Computed values

At the DFT-r2SCAN level, ordered Cd0.875Hg0.125Se0.125Te0.875 in Pmm2 shows a hole mass (harmonic mean over directions) of 0.167 m_e.
At the DFT (LDA) level, Al6Si5 in R-3c shows a hole mass (harmonic mean over directions) of 0.344 m_e.
According to LMBJ, S2As2O9 in P2_1/c (at 1 GPa) has a hole mass (harmonic mean over directions) of 2.754 m_e.
According to rVV10, C12H4F4Br2O2 in P-1 has a hole mass (harmonic mean over directions) of 2.616 m_e, a shear modulus (Hill average) of 4.32 GPa, a Young's modulus (Hill average) of 11.65 GPa and a Poisson's ratio (Hill average) of 0.349.
At the SCAN level, InGa4P2As3 in Imm2 shows a hole mass (harmonic mean over directions) of 0.317 m_e.
At the r2SCAN+rVV10 level, C2H7N3O2 in P-1 (at 3 GPa) (remark: doubtful) shows a hole mass (harmonic mean over directions) of 2.747 m_e.
According to DFT-HSE06, SiN2 in Pa-3 ((001) plane strained biaxially by +2.4%, remaining dimensions unchanged) (remark: doubtful) has a hole mass (harmonic mean over directions) of 0.680 m_e.
At the rev-vdW-DF2 level, Xe in P6_3/mmc (at 4 GPa) shows a hole mass (harmonic mean over directions) of 0.875 m_e.